DFT results

Compound & Space group & System & Method & Remark & Result \\
\hline
α-cristobalite SiO$_2$(101) with 4.9 Q³ silanols/nm² & - & Mo atom (in Cl3HMoS; bonded to 3 Cl and S, and to O of the surface) of the adsorbed product of the step O-MoCl4* + H2S → O-MoCl3(SH)* + HCl (earlier: MoCl5 binds at O-H and loses Cl as HCl), coverage 0.61 × 10¹⁴ cm⁻² & r²SCAN ΔSCF on r²SCAN+rVV10 geometries & its lab check passed, but had no case like this; its calibration, in a metal, may not carry over; the product may have lower forms; less sure, as electrons probably drifted into a level that the hole pulls down; about the mean of a spin-split line; functionals disagree widely; less sure for a transition metal in a compound & Mo 3d5/2 XPS binding energy referred to the vacuum level of the surface before adsorption and calibrated to a single measured peak 238.17 eV \\
Ru(acac)3 adsorbed on Ru(0001) precovered with 0.6 acac per nm² & - & 1.59 nm² cell, acac: acetylacetonate & rev-vdW-DF2 & - & net charge of the adsorbed species by Bader analysis -1.21 e; change in surface work function after adsorption -0.92 eV; harmonic ν$_{max}$ of the adsorbate 3109 1/cm \\
wurtzite GaN with 16.7% B on the cation sublattice & - & (0001)-oriented film at +2% epitaxial strain, biaxial, one Ga$_{40}$B$_8$N$_{48}$ special quasirandom structure, uniform switching through the hexagonal layered (h-BN-type) phase & HSE06 on r²SCAN+rVV10 geometries & not checked against measurements & activation barrier for ferroelectric switching 376.4 meV per formula unit \\
the reaction cyclo[CH(SiCl3)CHCHCHCH]* → (Cp)* + SiCl3* on Si-terminated IrSi(011) (axes b < a < c) & - & - & r²SCAN+rVV10//rev-vdW-DF2 & not checked against measurements & reaction energy for separately adsorbed reactants and products -0.70 eV \\
a single Pd adatom on Si(111), with one H on each top Si atom & - & - & transition-state theory on PBEsol with r²SCAN+rVV10's prefactor & the same calculation in r2SCAN+rVV10 missed its lab check on barriers; it lies within the top layers, so is no ordinary adatom & hopping rate per path in the easiest direction at 25 °C 26000 s⁻¹; hopping rate per path in the easiest direction at 100 °C 1.1e+06 s⁻¹; hopping rate per path in the easiest direction at 250 °C 8.5e+07 s⁻¹; hopping rate per path in the easiest direction at 400 °C 9.3e+08 s⁻¹ \\
gas-phase reaction GaH3 + H2S → GaH2(SH) + H2 & - & - & ωB97M(2)//PBE0-D3(BJ) & not checked against measurements; the barrier from the reactants' complex may be much higher & single-step enthalpy of the transition state relative to separated reactants at 298 K 38.2 kJ/mol \\
YF3(010) & - & top Y atom (originally bonded to 8 F) carrying 2 acac (the surface has 2 F fewer), 1.66 nm² cell & r²SCAN+rVV10 & a state may be metastable & Bader partial charge on the yttrium atom 2.41 e; total Bader charge of the ligands -1.47 e; displacement of the Y atom away from the surface 0.15 Å; length of the shortest bond between Y and a surface atom 2.28 Å; number of remaining Y–surface bonds 6 \\
a-In-Zn-O (cation ratio In:Zn = 1:1) & - & Zn atom (bonded to 5 O; 2.51 Å from the defect) at interstitial H (charge +1; as a hydroxyl; nearest metals Zn at 2.2 Å, Zn at 2.4 Å, Zn at 2.5 Å, In at 2.6 Å and In at 2.7 Å) & HSE06 on r²SCAN geometries & such values missed their lab check; a learned potential made the glass; includes a lasting rearrangement of the glass & ⁶⁷Zn quadrupolar coupling constant C_Q 12.1 MHz \\
reaction Rh(acac)(cod)* + O* → Rh(cyclo[CCH2CH2CHCHCH2CH2CH])(acac)* + OH* on Rh(211) & - & acac: acetylacetonate, cod: 1,5-cyclooctadiene & RPBE//rev-vdW-DF2 & this method puts whole depositions too far uphill & reaction energy for separately adsorbed reactants and products -0.69 eV \\
ZrO2 & Pca21 & Re on Zr's site & DFT (r2SCAN) & the spin is unsure & number of singly occupied orbitals in the +3 charge state 0.0; number of singly occupied orbitals in the +2 charge state 1; number of singly occupied orbitals in the +1 charge state 2; number of singly occupied orbitals in the 0 charge state 3; number of singly occupied orbitals in the -1 charge state 2; number of singly occupied orbitals in the -2 charge state 1 \\
SiIN(C(CH$_3$)(NCH(CH$_3$)$_2$))(CH(CH$_3$)$_2$)* dissociation on Si-terminated CoSi$_2$(111) (forming SiN(C(CH$_3$)(NCH(CH$_3$)$_2$))(CH(CH$_3$)$_2$)* + I*) & - & - & rev-vdW-DF2 & this method missed its lab check & reaction barrier measured from the adsorbed reactant 0.75 eV \\
polar orthorhombic (Pca21) Hf0.5Zr0.5O2 with La on 6.25% of the cation sites, Ga on 6.25% of the cation sites and compensating vacancies on 3.12% of the O sites & - & stress-free, one quasi-random Hf14Zr14La2Ga2O62 cell & DFT (LDA) & not checked against measurements & B$_{VRH}$ 204 GPa; shear modulus (Voigt–Reuss–Hill average) 94 GPa \\
wurtzite CdSe & P6$_3$mc, #186 & antimony substitutional on selenium & r²SCAN+rVV10 with HSE06 band edges & a further charge may be stable; this method missed its lab check & lowest stable charge state -1 e \\
an isolated pair of neutral Kr and Au atoms & - & lowest electronic state found, head-on collision, by centre-of-mass energy & scalar-relativistic ωB97M-V & not checked against measurements & closest-approach distance at 1 eV 2.291 Å; closest-approach distance at 3 eV 2.025 Å; closest-approach distance at 10 eV 1.740 Å; closest-approach distance at 30 eV 1.480 Å; closest-approach distance at 100 eV 1.195 Å; closest-approach distance at 300 eV 0.953 Å \\
monoclinic HfO$_2$ & P2$_1$/c, #14 & tin substitutional on hafnium next to an oxygen vacancy, O site, CN = 3 (Hf), d$_{avg}$ = 2.08 Å, M = 1 μB (q = -1), 0 μB (q = -2) & r²SCAN + one-dimensional multiphonon theory with HSE06 coupling & such values missed their lab check badly, and real capture can be far faster & σ$_n$ (direct multiphonon, 300 K, q = -1) 1.2e-17 cm² \\
a-Si$_3$N$_4$ slab terminated by NH$_2$ (4.3 nm⁻²) and NH (4.3 nm⁻²) & - & reaction [C6H4N3]* + HfCp(NMe2)3 → NMe2* + [C6H4N3]Hf(C5H5)(NMe2)2 (HfCp(NMe2)3 = (cyclopentadienyl)tris(dimethylamido)hafnium) at a full inhibitor layer of benzotriazole (bound by benzotriazole + NH2* → C6H4N3* + NH3; 3.4 per nm²), 1.16 nm² of surface per supercell & HSE06-D3(BJ)//r²SCAN+rVV10 & not checked against measurements; from a constrained structure, not a true saddle; its edge-sharing tetrahedra may be unusually reactive; one patch of a glass that a learned potential made; the slab has a lower form & apparent activation energy relative to the separated reactants 4.60 eV; ΔE‡ (from the adsorbed state) 5.42 eV \\
reaction Mo(C6H6)* + O* → Mo(cyclo[CCHCHCHCHCH])* + OH* on Mo(111) & - & - & rev-vdW-DF2 & this method puts whole depositions too far uphill & reaction energy for separately adsorbed reactants and products 0.46 eV \\
bare Cu(111) slab & - & reaction [C6H6N]* + Ru(EtCp)2 → EtCp* + [C6H6N]Ru(EtCp) (Ru(EtCp)2 = bis(ethylcyclopentadienyl)ruthenium) at a full inhibitor layer of aniline (bound by aniline → C6H6N* + ½ H2; 5.4 per nm²), 1.48 nm² of surface per supercell & r²SCAN+rVV10 & not checked against measurements; a surface atom is drawn up, over an unknown barrier; from a constrained structure, not a true saddle & apparent activation energy relative to the separated reactants 2.90 eV; ΔE‡ (from the adsorbed state) 3.38 eV \\
perovskite SrTiO3 with 5 Ba for Sr in 8 formula units & - & one quasi-random cell, stress-free, space group Cm & DD-PBE0 on r²SCAN+rVV10 geometries & not checked against measurements & computed VBM–CBM gap 3.66 eV \\
Si(001) 2×1 surface, H-terminated away from the reaction site, with one P atom immediately beneath the site & - & reaction SiH2Cl2(g) → SiH2Cl* + Cl* (dissociative adsorption) at the two atoms of one dimer (bare Si and bare Si), slab model with a 2.36 nm² lateral cell & transition-state theory on rev-vdW-DF2//r²SCAN+rVV10 & r2SCAN+rVV10 missed its lab check on barriers; a lower path may exist & log rate (base 10, s⁻¹ per free site) with the gas at 1 Torr as the initial state, at 400 °C 1.4; log rate (base 10, s⁻¹ per free site) with the gas at 1 Torr as the initial state, at 600 °C 1.5; log rate (base 10, s⁻¹ per free site) with the gas at 1 Torr as the initial state, at 800 °C 1.5; log rate (base 10, s⁻¹ per free site) with the gas at 1 Torr as the initial state, at 1000 °C 1.6; log₁₀ of the first-order rate constant for reaction from the adsorbed state, in s⁻¹, at 400 °C 10.1; log₁₀ of the first-order rate constant for reaction from the adsorbed state, in s⁻¹, at 600 °C 10.4 \\
BaAg2Ge2 & I4/mmm & r2SCAN structure & LAK + Boltzmann transport with a constant relaxation time & the same calculation in r2SCAN missed its lab check on Hall coefficients for a constant mean free path & low-field ordinary Hall constant at 295 K for a field applied along the a direction (positive if hole-like) 0.111 ×10⁻¹⁰ m³/C; initial slope dρ_H/dB of the ordinary Hall resistivity at 295 K for B ∥ c (negative if electron-like) -0.485 ×10⁻¹⁰ m³/C; ordinary R$_H$ at 295 K (low-field limit, directional average, negative if electron-like) -0.087 ×10⁻¹⁰ m³/C \\
trigonal NV$_2$ & P$\bar{3}$1m, #162 & H$_\text{i}$ migration, tunneling neglected, fastest direction, which lies in the (001) plane, at 1 bar H$_2$, assuming a dilute solution and no compound formation & r²SCAN+rVV10 + harmonic transition-state theory on rescaled r²SCAN geometries and vibrations & not checked against measurements; reaching this path from the most stable site may cost more & log₁₀ of the permeability Φ (atoms m⁻¹ s⁻¹) at 100 °C 10.3; log₁₀ of the permeability Φ (atoms m⁻¹ s⁻¹) at 400 °C 14.1; log₁₀ of the permeability Φ (atoms m⁻¹ s⁻¹) at 800 °C 15.8 \\
reaction ring-C6* → chain-C6* on Si-terminated tetragonal WSi2(112) & - & chain-C6: a chain of bare carbon atoms, ring-C6: a ring of bare carbon atoms & RPBE//rev-vdW-DF2 & not checked against measurements; the surface itself rearranges; a pose that displaces a surface atom is lower & reaction energy for separately adsorbed reactants and products -1.66 eV \\
H-terminated Ge(110) & - & reaction SiH4(g) + H* → SiH3* + H2(g) (exchange with a surface group; the molecule's Si atom gives one of its own H atoms to the leaving group, and takes the surface's) at a surface Ge atom, slab model with a 1.36 nm² lateral cell & rev-vdW-DF2//r²SCAN+rVV10 & not checked against measurements; a lower path may exist & transition-state energy relative to the adsorbed state 2.22 eV; TS energy vs. separated reactants 2.09 eV; reverse barrier from the adsorbed products 2.38 eV; overall reaction barrier, maximum energy rise from any state to a subsequent state, including product desorption 2.22 eV \\
monoclinic P21/c Hf$_{0.5}$Zr$_{0.5}$O$_2$ with 12.5% cation-site Ga doping and 3.12% of O sites vacant for charge compensation & - & in-plane lattice fixed to the polar phase's (111) plane at -2% biaxial strain, most stable orientation of this phase, one Hf$_{14}$Zr$_{14}$Ga$_4$O$_{62}$ special quasirandom structure & DFT (PBEsol) & not checked against measurements & shortest axis of the pseudocubic unit cell 5.039 Å; intermediate pseudo-cubic cell parameter 5.118 Å; largest of the three pseudocubic cell lengths 5.322 Å \\
a-In-Ga-O (cation ratio In:Ga = 1:1) & - & Ga atom (bonded to 5 O; 2.52 Å from the defect) at interstitial H (charge +1; as a hydroxyl; nearest metals Ga at 2.4 Å, Ga at 2.5 Å, In at 2.5 Å, In at 2.6 Å and Ga at 3.1 Å) & DFT (r2SCAN) & such values missed their lab check; a learned potential made the glass & gallium-71 quadrupolar coupling C_Q 20.4 MHz; quadrupolar asymmetry 0.46 \\
gas-phase reaction Y(NH2)3 → Y(NH2)2 + NH2 & - & - & r²SCAN-D4//PBE0-D3(BJ) & not checked against measurements & BDE at 298 K 388.9 kJ/mol \\
monoclinic (P21/c) Hf0.5Zr0.5O2 with Sr on 3.12% of the cation sites and compensating vacancies on 1.56% of the O sites & - & clamped to the polar phase's (111) plane at 0% biaxial strain, in its own lowest orientation, one quasi-random Zr16Hf15SrO63 cell & DFT (PBEsol) & not checked against measurements; the monoclinic phase is strongly distorted & shortest axis of the pseudocubic unit cell 5.079 Å; intermediate pseudo-cubic cell parameter 5.174 Å; largest of the three pseudocubic cell lengths 5.403 Å \\
layered hexagonal (held flat) ZnO with Mg on 33.3% of the cation sites & - & clamped to the wurtzite phase's (0001) plane at +3% biaxial strain, one quasi-random Zn32Mg16O48 cell & DFT (LDA) & not checked against measurements & ΔE relative to the wurtzite film 63.2 meV per formula unit \\
N on O's site in amorphous In-Ga oxide (In:Ga = 3:1) & - & at an O site originally bonded to Ga at 1.89 Å, Ga at 1.98 Å, In at 2.15 Å, In at 2.45 Å & DD-PBE0 & a learned potential made the glass; not checked against measurements, and a related check on crystals missed; one site in one model & (+1/-1) level's depth below the conduction band minimum 0.64 eV; (+1/-1) level relative to the valence band maximum 2.36 eV \\
amorphous phase of InGaZnO$_4$ (3 K/ps quench) & - & O atom (bonded to 1 In, 1 Ga and 1 Zn at 1.88 to 2.20 Å), defect-free, melt-quenched sample 2 & LAK on r²SCAN geometries & such values missed their lab check; a learned potential made the glass & C_Q(¹⁷O) 3.86 MHz \\
two-atom system of uncharged V and Ni in free space & - & lowest state found, referenced to the free atoms & scalar-relativistic LDA & not checked against measurements & E$_{int}$ at R = 0.5 Å 1093.2 eV; E$_{int}$ at R = 0.6 Å 555.4 eV; E$_{int}$ at R = 0.7 Å 301.3 eV; E$_{int}$ at R = 0.8 Å 172.7 eV; E$_{int}$ at R = 0.9 Å 100.8 eV; E$_{int}$ at R = 1 Å 57.91 eV \\